Calculated properties

formula & space group & functional & result \\
\hline
barium iron niobium oxide Ba$_3$FeNb$_2$O$_9$ & P$\bar{3}$m1 & r2SCAN+U & theoretical density 6.37 g/cm3; energy above the lowest-energy combination of other phases -25 meV atom⁻¹ \\
titanium tantalum nitride Ti$_3$TaN$_2$ & Cmcm & r²SCAN & width of the spectral range with hyperbolic behavior 0.00 eV; metric chroma (C*) 2; color coordinate L* 77; redness (a*) 0.00; CIE b* 2; lowest plasma energy E$_p$ over electric-field directions 3.08 eV \\
Ti3Re2Pd & P4/mmm & r²SCAN & ΔH$_f$ -0.6 eV/atom \\
intermetallic ZrTiIr & Imma & r²SCAN & calculated bandgap energy 0.0 eV \\